First-principles data

With r²SCAN + Kubo-Greenwood on PBEsol geometries, we obtain for random substitution of aluminum by tungsten in cubic aluminium (Al) (Fm-3m, no. 225) (defect-to-lattice-site ratio 5.8:100, frozen ions, orientationally averaged) a residual (zero-temperature) resistivity of 44.8 μΩ cm and a ratio of residual resistivity ρ_0 to defect content of 7.8 μΩ cm per % of sites. Calculations on randomly placed W atoms on Cu sites in Cu (Fm-3m) (12.0 per 100 lattice sites, atoms at rest, averaged over directions) with PBEsol + Kubo-Greenwood yield a residual (zero-temperature) resistivity of 136 μΩ cm and a ratio of residual resistivity ρ_0 to defect content of 11 μΩ cm per % of sites. Calculations on randomly placed V atoms on Ni sites in NiSi (Pnma) (3.1 per 100 lattice sites, or 6% of the Ni sites, begun with parallel moments, atoms at rest, averaged over directions, two spin channels in parallel) with r²SCAN + Kubo-Greenwood on PBEsol geometries (remark: spin mixing could raise it; this functional tends to overestimate metals' moments) yield a residual (zero-temperature) resistivity of 81.4 μΩ cm and a ratio of residual resistivity ρ_0 to defect content of 26 μΩ cm per % of sites.